{"formula": "CuNi", "sg": "Cmmm, orthorhombic", "xc": "DFT (r2SCAN)", "ε2^inter(3 eV)": 9.6, "ε2^inter(5 eV)": 5.9}
{"formula": "GaY4GeTe2", "sg": "P2/m, monoclinic", "xc": "r2SCAN+rVV10", "calculated SOC-corrected band gap [eV]": 0.00}
{"formula": "CoBiLiF6", "sg": "P-31c, trigonal", "xc": "r2SCAN+U", "Néel temperature [K]": 1.6, "TMF [K]": 2.2, "asymptotic Curie temperature [K]": -2.4, "energy span of the magnon dispersion [meV]": 0.48, "spin-wave velocity vsw (maximum) [km s⁻¹]": 0.27, "spin-wave velocity along the slowest direction [km s⁻¹]": 0.21}
{"formula": "In5CuLa6", "sg": "Cmmm, orthorhombic", "xc": "DFT (r2SCAN)", "reflectance dip wavelength [nm]": 620, "reflectivity at the dip wavelength [%]": 55}
{"formula": "rubidium ditungstate", "sg": "P21/c, monoclinic", "xc": "r2SCAN + spin-orbit coupling", "hole-band spin splitting [meV]": 0.00, "α (VB spin splitting) [eV Å]": 0.00, "spin splitting ΔCB [meV]": 0.00, "spin-splitting coefficient α for conduction electrons [eV Å]": 0.00}
{"formula": "V3CoN", "sg": "Cmcm", "xc": "DFT (r2SCAN)", "number of electrons in occupied 3d states per V atom": 3.8, "centre of gravity of the occupied V 3d states with respect to the Fermi energy [eV]": -2.29, "number of electrons in occupied 3d states per Co atom": 7.7, "centre of gravity of the occupied Co 3d states with respect to the Fermi energy [eV]": -2.63, "number of electrons in occupied 2p states per N atom": 4.1, "centre of gravity of the occupied N 2p states with respect to the Fermi energy [eV]": -6.39}
{"formula": "SnK5Sb3", "sg": "P21/c, monoclinic", "xc": "r2SCAN+rVV10", "energy separation ΔE to the next valence band [eV]": 0.00}
{"formula": "Ru7Np4Ge6", "sg": "Im-3m, cubic", "xc": "DFT (r2SCAN)", "Fermi-level DOS including spin-orbit effects [per eV per atom]": 0.62}
{"formula": "Ga3Ir4Fe", "sg": "P4/mmm, tetragonal", "xc": "DFT (r2SCAN)", "CIELAB lightness L*": 75, "a*": 0.00, "b* value": -1, "colour coordinate C* (CIELAB)": 1}
{"formula": "Sn2Al2Y", "sg": "Cmcm, orthorhombic", "xc": "DFT (r2SCAN)", "bare plasma frequency ωpl [eV]": 5.01, "√⟨v_F²⟩ [×10⁵ m/s]": 6.87, "resistivity–mean free path product (ρλ) [×10⁻¹⁶ Ω m²]": 15.0, "lowest plasma frequency ωp [eV]": 4.29, "Drude plasma energy (maximum over directions) [eV]": 5.44, "ρλ product along the best axis [×10⁻¹⁶ Ω m²]": 13.2}
{"formula": "sillenite-type VBi12O20", "xc": "r2SCAN+U", "remark": "metallic, and in good metals electrons carry most of the heat", "Pugh's ratio B/G": 1.82, "vl [km s⁻¹]": 3.20, "vt [km s⁻¹]": 1.80, "average sound speed v_avg [km s⁻¹]": 2.00, "Debye temperature TD [K]": 235, "κph,min [W/m-K]": 0.59}
{"formula": "Ta2NiZn3", "sg": "P63/mmc", "xc": "DFT (r2SCAN)", "C_abs/V of a small sphere in water (400–700 nm) [μm²/μm³]": 16, "C_abs/V of a small sphere in water (700–1350 nm) [μm²/μm³]": 4.8}
{"formula": "GaIn3Zn4Sr2", "sg": "P-4m2, tetragonal", "xc": "DFT (r2SCAN)", "Vzz(Sr) [×10²¹ V/m²]": 2.20, "Sr-site field-gradient asymmetry parameter": 0.12, "absolute value of the nuclear quadrupole coupling constant of strontium [MHz]": 16.2, "maximum strontium nuclear quadrupole resonance (NQR) frequency [MHz]": 2.70, "Vzz(Ga) [×10²¹ V/m²]": -4.51, "Ga-site field-gradient asymmetry parameter": 0.00}
{"formula": "ZrY5Sb6", "sg": "C2/m, monoclinic", "xc": "r2SCAN+rVV10", "remark": "metallic, and in good metals electrons carry most of the heat", "Pugh's ratio B/G": 1.63, "vl [km s⁻¹]": 4.59, "vt [km s⁻¹]": 2.67, "average sound speed v_avg [km s⁻¹]": 2.96, "Debye temperature TD [K]": 289, "κph,min [W/m-K]": 0.59}
{"formula": "Ca3MgAl8", "sg": "R3m", "xc": "DFT (r2SCAN)", "ε2^inter(0.5 eV)": 62, "ε2^inter(0.75 eV)": 45, "ε2^inter(1 eV)": 38, "ε2^inter(1.25 eV)": 26, "ε2^inter(1.5 eV)": 23, "ε2^inter(2 eV)": 18}
{"formula": "InAu4Ag3", "sg": "I4/mmm, tetragonal", "xc": "DFT (r2SCAN)", "number of electrons in occupied 5p states per In atom": 2.4, "centre of gravity of the occupied In 5p states with respect to the Fermi energy [eV]": -4.13}